Computed values

According to HSE, ZrMoN2 (R-3m) has a theoretical electronic band gap of 0.00 eV.